Simulation summary

With PBE, we obtain for the (11-20) surface of CdHgSSe (space group R3m) (8.6 Å film) an average nearest-neighbor distance ⟨dNN⟩ of 2.546 Å, a separation of the film's two opposite outermost atomic planes of 7.030 Å and a shortest interatomic distance d_min of 2.503 Å.
With PBEsol, we obtain for a substitutional I impurity at the Te site (site 3 of 3) in a sheet of Hf₂Te₃S₃ (in-plane εxx = εyy = +1%, 1/12 substitution) an electron work function of 4.78 eV.
Calculations on a substitutional Au impurity at the Mg site in tetragonal magnesium zinc oxide (MgZnO₂) (space group P-4m2, tetragonal) (25% Au substitution) with WC (remark: doubtful: the moment doesn't fit the electron count, so bands are partly filled on this k-mesh) yield a total spin magnetic moment of the cell of 0.783 μB and a maximum local spin moment of 0.273 μB.
Calculations on orthorhombic cadmium mercury zinc telluride (CdHgZnTe₃) (space group Imm2, orthorhombic) with PBEsol yield a cell volume per atom of 32.1 Å^3/atom.